{"formula": "sodium bismuth rhodium oxide (NaBi2RhO6)", "sg": "R3", "xc": "r2SCAN", "occupation n_6s per Bi atom": 1.6, "barycentre of the filled part of the Bi 6s band referenced to the valence band edge Ev [eV]": -9.20, "occupation n_6p per Bi atom": 1.2, "barycentre of the filled part of the Bi 6p band referenced to the valence band edge Ev [eV]": -4.86, "occupation n_4d per Rh atom": 7.1, "barycentre of the filled part of the Rh 4d band referenced to the valence band edge Ev [eV]": -2.90}
{"formula": "RbK3Ag2Bi2", "sg": "Pm", "xc": "r2SCAN+rVV10", "occupation n_6s per Bi atom": 1.8, "barycentre of the filled part of the Bi 6s band referenced to the valence band edge Ev [eV]": -9.73, "occupation n_6p per Bi atom": 4.5, "barycentre of the filled part of the Bi 6p band referenced to the valence band edge Ev [eV]": -0.84}
{"formula": "Ti10Ge6C", "sg": "P-31m", "xc": "r2SCAN", "occupation n_2p per C atom": 3.4, "EF-referenced center of mass of the occupied C 2p partial DOS [eV]": -3.35}
{"formula": "NaLiFe2Si4O12", "sg": "C2", "xc": "r2SCAN+U", "occupation n_3d per Fe atom": 5.6, "barycentre of the filled part of the Fe 3d band referenced to the valence band edge Ev [eV]": -5.57, "occupation n_3p per Si atom": 0.9, "barycentre of the filled part of the Si 3p band referenced to the valence band edge Ev [eV]": -4.70, "occupation n_2p per O atom": 5.2, "barycentre of the filled part of the O 2p band referenced to the valence band edge Ev [eV]": -2.87}
{"formula": "Pt-In-Bi compound Pt5InBi", "sg": "P4/mmm", "xc": "r2SCAN", "occupation n_6s per Bi atom": 1.7, "EF-referenced center of mass of the occupied Bi 6s partial DOS [eV]": -11.88, "occupation n_6p per Bi atom": 3.2, "EF-referenced center of mass of the occupied Bi 6p partial DOS [eV]": -4.24}
{"formula": "lanthanum rhodium iridium antimonide (LaRhIrSb2)", "sg": "P4/nmm", "xc": "r2SCAN", "occupation n_5d per La atom": 2.2, "EF-referenced center of mass of the occupied La 5d partial DOS [eV]": -2.57, "occupation n_4f per La atom": 0.2, "EF-referenced center of mass of the occupied La 4f partial DOS [eV]": -1.83, "occupation n_4d per Rh atom": 8.5, "EF-referenced center of mass of the occupied Rh 4d partial DOS [eV]": -2.56}
{"formula": "Ca-Rh-Zn compound Ca8Rh2Zn", "sg": "Cm", "xc": "r2SCAN", "occupation n_4d per Rh atom": 9.1, "EF-referenced center of mass of the occupied Rh 4d partial DOS [eV]": -1.89, "occupation n_3d per Zn atom": 10, "EF-referenced center of mass of the occupied Zn 3d partial DOS [eV]": -7.22}
{"formula": "La-Au-Zn-Ga compound LaAuZnGa2", "sg": "I-4m2", "xc": "r2SCAN", "occupation n_5d per La atom": 2.2, "EF-referenced center of mass of the occupied La 5d partial DOS [eV]": -2.22, "occupation n_4f per La atom": 0.1, "EF-referenced center of mass of the occupied La 4f partial DOS [eV]": -1.72, "occupation n_5d per Au atom": 9.5, "EF-referenced center of mass of the occupied Au 5d partial DOS [eV]": -4.97}
{"formula": "palladium iridium vanadium oxide (PdIrVO6)", "sg": "P-31c", "xc": "r2SCAN", "occupation n_2p per O atom": 4.8, "barycentre of the filled part of the O 2p band referenced to the valence band edge Ev [eV]": -4.52}
{"formula": "Ta-Ni-Ga compound Ta4NiGa", "sg": "I422", "xc": "r2SCAN", "occupation n_4p per Ga atom": 2.7, "EF-referenced center of mass of the occupied Ga 4p partial DOS [eV]": -3.28}
{"formula": "cesium gadolinium selenide (CsGdSe4)", "sg": "P4/nbm", "xc": "r2SCAN+rVV10", "occupation n_5p per Cs atom": 6.0, "barycentre of the filled part of the Cs 5p band referenced to the valence band edge Ev [eV]": -9.06, "occupation n_5d per Gd atom": 1.9, "occupation n_4f per Gd atom": 7.1, "barycentre of the filled part of the Gd 4f band referenced to the valence band edge Ev [eV]": -5.30, "occupation n_4p per Se atom": 4.5}
{"formula": "uranium zirconium fluoride (UZr2F12)", "sg": "C2/m", "xc": "r2SCAN+U", "occupation n_2p per F atom": 5.5, "barycentre of the filled part of the F 2p band referenced to the valence band edge Ev [eV]": -4.37}
{"formula": "lanthanum nickel phosphide (LaNi4P2)", "sg": "P42/mnm", "xc": "r2SCAN", "occupation n_5d per La atom": 2.6, "occupation n_4f per La atom": 0.3, "EF-referenced center of mass of the occupied La 4f partial DOS [eV]": -2.38, "occupation n_3d per Ni atom": 8.9, "EF-referenced center of mass of the occupied Ni 3d partial DOS [eV]": -1.96, "occupation n_3p per P atom": 3.8}
{"formula": "Ca5Ge2N6", "sg": "C2/c", "xc": "r2SCAN", "occupation n_4s per Ge atom": 1.0, "barycentre of the filled part of the Ge 4s band referenced to the valence band edge Ev [eV]": -10.21, "occupation n_4p per Ge atom": 1.2, "barycentre of the filled part of the Ge 4p band referenced to the valence band edge Ev [eV]": -3.46, "occupation n_2p per N atom": 4.6, "barycentre of the filled part of the N 2p band referenced to the valence band edge Ev [eV]": -1.71}
{"formula": "Ba-Ir-Pt compound Ba8IrPt2", "sg": "C2/m", "xc": "r2SCAN", "occupation n_5p per Ba atom": 6.0, "EF-referenced center of mass of the occupied Ba 5p partial DOS [eV]": -14.09, "occupation n_5d per Ir atom": 8.9, "EF-referenced center of mass of the occupied Ir 5d partial DOS [eV]": -1.57, "occupation n_5d per Pt atom": 9.5, "EF-referenced center of mass of the occupied Pt 5d partial DOS [eV]": -2.80}
{"formula": "scandium palladium antimonide (ScPd7Sb2)", "sg": "I4/mmm", "xc": "r2SCAN", "occupation n_5p per Sb atom": 3.3, "EF-referenced center of mass of the occupied Sb 5p partial DOS [eV]": -4.18}
{"formula": "β-Mn-type Mo3Re2C", "xc": "r2SCAN", "occupation n_4d per Mo atom": 5.1, "EF-referenced center of mass of the occupied Mo 4d partial DOS [eV]": -3.14, "occupation n_5d per Re atom": 5.8, "EF-referenced center of mass of the occupied Re 5d partial DOS [eV]": -3.15, "occupation n_2p per C atom": 3.2, "EF-referenced center of mass of the occupied C 2p partial DOS [eV]": -4.73}
{"formula": "KSr2PuO6", "sg": "P21/c", "xc": "r2SCAN+U", "occupation n_2p per O atom": 4.8, "barycentre of the filled part of the O 2p band referenced to the valence band edge Ev [eV]": -1.72}
{"formula": "potassium sodium holmium chloride (K2NaHoCl6)", "sg": "P21/c", "xc": "r2SCAN+rVV10", "occupation n_3p per K atom": 6.0, "barycentre of the filled part of the K 3p band referenced to the valence band edge Ev [eV]": -10.82, "occupation n_5d per Ho atom": 1.7, "occupation n_3p per Cl atom": 5.6, "barycentre of the filled part of the Cl 3p band referenced to the valence band edge Ev [eV]": -0.83}
{"formula": "Sc2Ni2Ag", "sg": "P4/mbm", "xc": "r2SCAN", "occupation n_3d per Sc atom": 1.9, "EF-referenced center of mass of the occupied Sc 3d partial DOS [eV]": -2.17, "occupation n_3d per Ni atom": 8.9, "EF-referenced center of mass of the occupied Ni 3d partial DOS [eV]": -1.99, "occupation n_4d per Ag atom": 9.8, "EF-referenced center of mass of the occupied Ag 4d partial DOS [eV]": -5.23}
{"formula": "NH4B6PO10(OH)4·H2O", "sg": "P-1", "xc": "r2SCAN+rVV10", "occupation n_3p per P atom": 1.1, "barycentre of the filled part of the P 3p band referenced to the valence band edge Ev [eV]": -5.98, "occupation n_2p per O atom": 4.9, "barycentre of the filled part of the O 2p band referenced to the valence band edge Ev [eV]": -3.08}
{"formula": "samarium palladium germanide (SmPd2Ge2)", "sg": "I4/mmm", "xc": "r2SCAN", "occupation n_4p per Ge atom": 2.9, "EF-referenced center of mass of the occupied Ge 4p partial DOS [eV]": -3.39}
{"formula": "V-Ni-Pt compound VNi6Pt5", "sg": "Immm", "xc": "r2SCAN", "occupation n_3d per V atom": 3.8, "EF-referenced center of mass of the occupied V 3d partial DOS [eV]": -2.49, "occupation n_3d per Ni atom": 8.8, "EF-referenced center of mass of the occupied Ni 3d partial DOS [eV]": -1.96, "occupation n_5d per Pt atom": 9.0, "EF-referenced center of mass of the occupied Pt 5d partial DOS [eV]": -3.83}
{"formula": "Mg2MnGaN4", "sg": "Pmn21", "xc": "r2SCAN", "occupation n_2p per N atom": 4.5, "barycentre of the filled part of the N 2p band referenced to the valence band edge Ev [eV]": -3.56}
{"formula": "V12CuGa3", "sg": "Pmmm", "xc": "r2SCAN", "occupation n_4p per Ga atom": 2.8, "EF-referenced center of mass of the occupied Ga 4p partial DOS [eV]": -2.93}
{"formula": "CaLa2InO", "sg": "P4/mmm", "xc": "r2SCAN+rVV10", "occupation n_5p per In atom": 2.6, "EF-referenced center of mass of the occupied In 5p partial DOS [eV]": -1.45, "occupation n_2p per O atom": 4.9, "EF-referenced center of mass of the occupied O 2p partial DOS [eV]": -5.57}
{"formula": "Fe-Ni-Ir compound FeNi4Ir", "sg": "Cmmm", "xc": "r2SCAN", "occupation n_3d per Fe atom": 6.5, "EF-referenced center of mass of the occupied Fe 3d partial DOS [eV]": -3.60, "occupation n_3d per Ni atom": 8.8, "EF-referenced center of mass of the occupied Ni 3d partial DOS [eV]": -2.25, "occupation n_5d per Ir atom": 8.2, "EF-referenced center of mass of the occupied Ir 5d partial DOS [eV]": -3.39}
{"formula": "mercury thorium vanadium oxide (HgThV2O8)", "sg": "I-4m2", "xc": "r2SCAN", "occupation n_5d per Hg atom": 9.9, "barycentre of the filled part of the Hg 5d band referenced to the valence band edge Ev [eV]": -4.18, "occupation n_6d per Th atom": 1.3, "barycentre of the filled part of the Th 6d band referenced to the valence band edge Ev [eV]": -2.75, "occupation n_5f per Th atom": 0.6, "barycentre of the filled part of the Th 5f band referenced to the valence band edge Ev [eV]": -1.73}
{"formula": "SrPtGa2Si", "sg": "Imm2", "xc": "r2SCAN", "occupation n_5d per Pt atom": 9.1, "EF-referenced center of mass of the occupied Pt 5d partial DOS [eV]": -3.51, "occupation n_4s per Ga atom": 1.1, "EF-referenced center of mass of the occupied Ga 4s partial DOS [eV]": -7.00, "occupation n_4p per Ga atom": 2.4, "EF-referenced center of mass of the occupied Ga 4p partial DOS [eV]": -3.57}
{"formula": "Cu2In2TeS3", "sg": "C2", "xc": "r2SCAN", "occupation n_3d per Cu atom": 9.8, "barycentre of the filled part of the Cu 3d band referenced to the valence band edge Ev [eV]": -1.84, "occupation n_5s per In atom": 1.0, "barycentre of the filled part of the In 5s band referenced to the valence band edge Ev [eV]": -6.80, "occupation n_5p per In atom": 1.6, "occupation n_5s per Te atom": 1.7}
{"formula": "C12H12AgN3O3S", "sg": "P-1", "xc": "r2SCAN+rVV10", "occupation n_4d per Ag atom": 9.9, "barycentre of the filled part of the Ag 4d band referenced to the valence band edge Ev [eV]": -1.72, "occupation n_2p per C atom": 2.8, "barycentre of the filled part of the C 2p band referenced to the valence band edge Ev [eV]": -5.32, "occupation n_2p per O atom": 4.5, "barycentre of the filled part of the O 2p band referenced to the valence band edge Ev [eV]": -3.28}
{"formula": "KNiGa2(PO4)3·2H2O", "sg": "C2/c", "xc": "r2SCAN+U", "occupation n_4p per Ga atom": 0.8, "barycentre of the filled part of the Ga 4p band referenced to the valence band edge Ev [eV]": -5.33, "occupation n_1s per H atom": 0.4, "barycentre of the filled part of the H 1s band referenced to the valence band edge Ev [eV]": -7.03, "occupation n_3p per P atom": 1.1, "barycentre of the filled part of the P 3p band referenced to the valence band edge Ev [eV]": -5.23}